First-principles data

Crystal & Space group & Case & expt. & Method & Remark & Result \\
\hline
AlN & F-43m & (110) surface, 7.7 Å film & AlN (P63mc): ionisation energy 9.5 eV (air-exposed epitaxial film, unchanged after sputter and anneal, synchrotron ARUPS) & r2SCAN+rVV10 & - & IP 5.7 eV \\
ordered Ge$_{1.5}$Si$_{1.5}$N$_{4}$ & C2, monoclinic & Sb$_\text{Ge}$ center (site 1 of 2), 1 in 6 & - & rev-vdW-DF2 & - & computed max. energy gap near E$_{F}$ 1.661 eV; computed ε(lowest unoccupied) − ε(highest occupied) 0.000 eV \\
TaVC & P3m1, trigonal & N$_\text{C}$ center, 1 in 9 & - & r2SCAN meta-GGA & - & near-Fermi-level density of states (DOS, window half-width ≈ 0.4 eV) 0.414 states/eV per atom \\
scandium antimonide (ScSb) & - & film, in (001) orientation,, about 12 Å thick, with Al for the outermost Sc & - & GGA-PBE & - & near-Fermi-level density of states (DOS, window half-width ≈ 0.2 eV) 0.426 states/eV per atom \\
Sn2Si3C4Ge & P3m1 & - & - & GGA-PBEsol & - & near-Fermi-level density of states (DOS, window half-width ≈ 0.2 eV) 0.112 states/eV per atom \\
W$_{2}$Mo$_{3}$Si$_{3}$ & C2/c, monoclinic & - & - & r2SCAN meta-GGA & - & unit cell dimension a 10.81 Å; b-axis length 9.648 Å; unit-cell parameter c 4.898 Å \\
thortveitite-type indium disilicate & - & (110) slab, 5.2 Å film & - & GGA-PBE & - & surface energy per unit area 0.8 J m⁻² \\
scandium aluminate (ScAlO$_{3}$) & R3c, rhombohedral & - & ScAlO3 (perovskite, Pnma): longitudinal speed of sound 10.08 km/s (isotropic aggregate), transverse speed of sound 5.72 km/s (isotropic aggregate value) & SevenNet-l3i5 (machine-learned potential) & - & C$_{44}$ 95.64 GPa; highest Γ-point phonon frequency of the simulation cell 682.6 1/cm; Voigt-Reuss-Hill Poisson ratio ν$_{VRH}$ 0.279; speed of sound (longitudinal, polycrystalline) 8.885 km/s; shear sound speed (polycrystalline) 4.920 km/s; elastic Debye temperature θ$_{D}$ 756.3 K \\
VW$_{2}$Si$_{3}$Ge$_{3}$ & Cm, monoclinic & - & - & r2SCAN meta-GGA & - & near-Fermi-level density of states (DOS, window half-width ≈ 0.4 eV) 0.283 states/eV per atom; mixing energy relative to VW$_{2}$Si$_{6}$ and VW$_{2}$Ge$_{6}$ in the C2/m structure 30.51 meV/atom \\
Ga2Te5 & I4/m & (100) surface, 11.8 Å film & - & GGA-PBEsol & - & surface energy per unit area 0.2 J m⁻² \\
fergusonite YNbO4 & C2/c & (010) surface, 10.9 Å film & - & GGA-PBEsol & - & IP 7.1 eV \\
rutile vanadium dioxide & - & - & a = 4.54 Å (rutile, X-ray diffraction), density 4.65 g/cm³ (C4 (rutile type)) & GGA-PBEsol & doubtful & unit cell dimension a 4.586 Å; unit-cell parameter c 2.752 Å; volumetric mass density 4.759 g/cm3; mean NN distance 1.903 Å; shortest interatomic distance d$_{min}$ 1.903 Å \\
Li$_{3}$PS$_{2}$Se$_{2}$ & P$\bar{4}$2$_{1}$m, tetragonal & V$_\text{S}$[0] center, 32-atom cell, from the pure elements & - & r2SCAN meta-GGA & doubtful: it includes the strain energy of another functional's geometry & E$_{f}$ 1.5 eV \\
Cu$_{2}$InScO$_{4}$ & P$\bar{3}$m1, trigonal & (11$\bar{2}$0) slab, 6.6 Å film & - & GGA-PBE & - & surface energy per unit area 0.8 J m⁻² \\
ordered W$_{0.75}$Mo$_{0.25}$Te$_{0.75}$Se$_{1.25}$ & Pm, monoclinic & - & - & GGA-PBE & doubtful: it includes the strain energy of another functional's geometry & ΔH$_{f}$ -0.3 eV atom⁻¹ \\
ordered Ga$_{0.8}$Al$_{0.2}$P$_{0.2}$As$_{0.8}$ & I$\bar{4}$m2, tetragonal & - & - & GGA-PBEsol & without LO-TO splitting & highest-frequency Γ mode without LO–TO splitting 385 1/cm \\
ordered In$_{0.5}$Ga$_{0.5}$S$_{0.5}$Se$_{0.5}$ & P6$_{3}$mc, hexagonal & 2D sheet, 4 layers & - & PBE+D3(BJ) & - & cleavage energy E$_{cl}$ 0.3 J m⁻² \\
Mg3Zn2O5 & C2/m & (100) surface, 13.0 Å film & - & rigid-ion Morse (force field) & - & surface energy per unit area 2.8 J m⁻² \\
Si & I41/amd & neutral Si vacancy, under +1% of biaxial strain in the (001) plane, 32-atom cell, from the pure elements & Si (Fd-3m): vacancy formation energy 3.6 eV (error 0.2 eV) & optB88-vdW & doubtful: it includes the strain energy of another functional's geometry & E$_{f}$ 3.8 eV \\
CuPt-ordered GaAs$_{0.5}$Sb$_{0.5}$ & R3m, rhombohedral & - & - & GGA-PBE & - & ΔH$_{f}$ -0.2 eV atom⁻¹ \\
Ga4PAsSb2 & P1 & neutral Sb vacancy (site 2 of 2), 32-atom cell & - & r2SCAN meta-GGA & - & near-Fermi-level density of states (DOS, window half-width ≈ 0.4 eV) 0.100 states/eV per atom \\
trisodium vanadate (Na$_{3}$VO$_{4}$) & I$\bar{4}$2m, tetragonal & (100) slab, 10.0 Å film & - & r2SCAN meta-GGA & - & computed direct gap E$_{g}$,dir 3.301 eV \\
InAlPAs & R3m & (11-20) surface, 4.0 Å film & - & PET-OMat-S+D3(BJ) (machine-learned potential) & - & surface energy per unit area 0.7 J m⁻² \\
Heusler AuAgZn$_{2}$ & - & (110) slab, 6.6 Å film & - & PET-OMAD-S (machine-learned potential) & - & surface energy per unit area 0.9 J m⁻² \\
MnP-type PtGe & Pnma & (010) surface, 3.7 Å film & - & PET-OMat-S (machine-learned potential) & - & surface energy per unit area 0.6 J m⁻² \\
RuNi$_{2}$Si$_{6}$ & Immm, orthorhombic & (110) slab, 12.7 Å film & - & GGA-PBE & - & work function 4.9 eV \\
ordered Zr$_{0.5}$Ti$_{0.5}$Si & Pmn2$_{1}$, orthorhombic & vanadium-for-Ti substitution, 1 in 8 & - & GGA-PBE & - & ΔE$_{sub}$ 0.9 eV \\
Cd2ZnS2Se & Imm2 & (010) surface, 12.2 Å film & - & Stillinger-Weber (force field) & - & surface energy per unit area 0.9 J m⁻² \\
wurtzite AlP & P63mc & (10-10) surface, 13.4 Å film & - & MS2 & - & E$_{vac}$ − E$_{CBM}$ 3.8 eV \\
RuCoSi & P$\bar{6}$2m, hexagonal & Ni$_\text{Ru}$ center, 11.1% Ni & - & GGA-PBEsol & - & unit-cell parameter c 2.728 Å; doped-site bond distance d$_{avg}$, averaged over the 12 nearest neighbours 2.522 Å; relative change in volume per atom -1.714 % \\
Li9Al4 & P-1 & Ga substituting for Al (site 1 of 2), 1 in 8 & - & GGA-PBE & doubtful: it includes the strain energy of another functional's geometry & ΔE$_{sub}$ -0.4 eV \\
ordered AlSe$_{0.5}$S$_{0.5}$ & Pmn2$_{1}$, orthorhombic & - & - & GGA-PBE & - & computed E$_{gap}$ 1.7 eV \\